DFT results

[PBE+D3(BJ)] ordered In0.5Ga0.5Te, 2D form (remark: doubtful): CBM depth below vacuum = 3.88 eV
[hybrid DFT (HSE06)] BiSbTe3, 2D form, two layers, turned 180°, Te over a deeper Te (remark: doubtful): CBM depth below vacuum = 4.17 eV
[r2SCAN+rVV10] tungsten(IV) selenide, 2D form, two layers, parallel, Se over W (remark: doubtful): CBM depth below vacuum = 3.75 eV
[HSE06@PBE] WSSe, 2D form, two layers, turned 180°, Se over S (remark: doubtful): CBM depth below vacuum = 4.35 eV
[HSE06@PBE] gallium monosulfide, 2D form: CBM depth below vacuum = 3.45 eV
[rev-vdW-DF2] cadmium(II) bromide, 2D form, two layers, turned 180°, Br over Br: CBM depth below vacuum = 4.38 eV
[optB88-vdW] tungsten disulphide, 2D form, two layers, turned 180°, S over W: CBM depth below vacuum = 4.11 eV
[PBE+D3(BJ)] bismuth trisulfide, 2D form, two layers, parallel, S over Bi: CBM depth below vacuum = 5.27 eV
[r2SCAN+rVV10] SbGaSe2S, 2D form, two layers, turned 180°, Se over Sb (remark: doubtful): CBM depth below vacuum = 4.81 eV
[r2SCAN+rVV10] manganese bismuth telluride (MnBi2Te4), 2D form, two layers, turned 180°, Te over Te: CBM depth below vacuum = 4.03 eV
[revPBE] MoSeTe, sheet, two layers, turned 180°, Te over Se (remark: doubtful): CBM depth below vacuum = 4.72 eV
[rVV10] WSeTe, 2D form, two layers, turned 180°, Se over W (remark: doubtful): CBM depth below vacuum = 3.43 eV
[DFT-LDA] GeBi2Te4, 2D form, two layers, parallel, Te over Te: CBM depth below vacuum = 4.49 eV
[LAK] gallium(II) selenide, 2D form, two layers, turned 180°, Se over a hollow: CBM depth below vacuum = 3.48 eV
[DFT (r2SCAN)] ordered In0.5Ga0.5S0.5Se0.5, 2D form, two layers, parallel, Se over a hollow (remark: doubtful): CBM depth below vacuum = 4.80 eV
[r2SCAN+D3(BJ)] Bi2Te3, sheet, two layers, parallel, Te over a deeper Te: CBM depth below vacuum = 4.31 eV